Computed values

Ba2TaNbO7 [Amm2], fixed Sr2TaNbO7 cell by PBEsol → hole mass (harmonic mean over directions) 1.603 m_e
Hf2NbS3Te3 [P3m1], -1% equibiaxial strain in (0001) by rev-vdW-DF2 → density of states within about 0.2 eV of the Fermi level 0.527 states/eV per atom, energy relative to the unstrained cell 2.039 meV/atom, mean in-plane stress, positive in tension -1.232 GPa
As2SO2 [C2], +3% equibiaxial strain in (001) by HSE06+D3 → volume 21.4 Å³ per atom
Sr4ZnO5 [I4], fixed Ca4ZnO5 cell by HSE06 → mean distance to the nearest neighbour 2.196 Å, mean distance from the Sr site to its 6 nearest neighbours 2.400 Å